Simulation summary

crystal & space group & functional & bulk modulus [GPa] \\
\hline
Mg2SnSiN4 & I-4 & DFT-PBE & 144 \\